Simulation summary

[r2SCAN+U, quasi-harmonic to first order] CuFeO3 (space group R-3): mean linear thermal expansion at 300 K by r2SCAN+U = 7.3 10⁻⁶/K, mean linear thermal expansion from 300 to 1000 K by r2SCAN+U = 8.9 10⁻⁶/K, mean Grüneisen parameter at 300 K by r2SCAN+U = 1.34, thermal pressure coefficient at 300 K by r2SCAN+U = 4.40 MPa/K, thermal expansion along a at 300 K by r2SCAN+U = 6.7 10⁻⁶/K, thermal expansion along b at 300 K by r2SCAN+U = 6.7 10⁻⁶/K
[r2SCAN+U, quasi-harmonic to first order] popovite (Cu5O2(AsO4)2): mean linear thermal expansion at 300 K by r2SCAN+U = 10.5 10⁻⁶/K, mean linear thermal expansion from 300 to 1000 K by r2SCAN+U = 11.7 10⁻⁶/K, mean Grüneisen parameter at 300 K by r2SCAN+U = 0.82, thermal pressure coefficient at 300 K by r2SCAN+U = 2.20 MPa/K
[r2SCAN+U, quasi-harmonic to first order] jacobsite (MnFe2O4): mean linear thermal expansion at 300 K by r2SCAN+U = 6.4 10⁻⁶/K, mean linear thermal expansion from 300 to 1000 K by r2SCAN+U = 7.8 10⁻⁶/K, mean Grüneisen parameter at 300 K by r2SCAN+U = 1.10, thermal pressure coefficient at 300 K by r2SCAN+U = 3.21 MPa/K, thermal expansion along a at 300 K by r2SCAN+U = 6.4 10⁻⁶/K, thermal expansion along b at 300 K by r2SCAN+U = 6.4 10⁻⁶/K [lab value: linear thermal expansion coefficient 12.5 10⁻⁶/K (spinel, listed for 800 °C), linear thermal expansion coefficient 12.5 10⁻⁶/K (298 to 1073 K)]
[r2SCAN+U+rVV10, quasi-harmonic to first order] Rb2Mn3Br8 (space group R-3m): mean linear thermal expansion at 300 K by r2SCAN+U = 21.6 10⁻⁶/K, mean Grüneisen parameter at 300 K by r2SCAN+U = 1.05, thermal pressure coefficient at 300 K by r2SCAN+U = 1.28 MPa/K
[r2SCAN+U, quasi-harmonic to first order] Mn3Cr2Ge3O12 (space group Ia-3d): mean linear thermal expansion at 300 K by r2SCAN+U = 9.9 10⁻⁶/K, mean linear thermal expansion from 300 to 1000 K by r2SCAN+U = 11.3 10⁻⁶/K, mean Grüneisen parameter at 300 K by r2SCAN+U = 1.55, thermal pressure coefficient at 300 K by r2SCAN+U = 4.35 MPa/K
[r2SCAN+U, quasi-harmonic to first order] double perovskite Ca2NiWO6: mean linear thermal expansion at 300 K by r2SCAN+U = 9.2 10⁻⁶/K, mean linear thermal expansion from 300 to 1000 K by r2SCAN+U = 10.6 10⁻⁶/K, mean Grüneisen parameter at 300 K by r2SCAN+U = 1.54, thermal pressure coefficient at 300 K by r2SCAN+U = 4.30 MPa/K
[r2SCAN+U, quasi-harmonic to first order] double perovskite Ba2MnWO6: mean linear thermal expansion at 300 K by r2SCAN+U = 10.1 10⁻⁶/K, mean linear thermal expansion from 300 to 1000 K by r2SCAN+U = 11.1 10⁻⁶/K, mean Grüneisen parameter at 300 K by r2SCAN+U = 1.64, thermal pressure coefficient at 300 K by r2SCAN+U = 4.00 MPa/K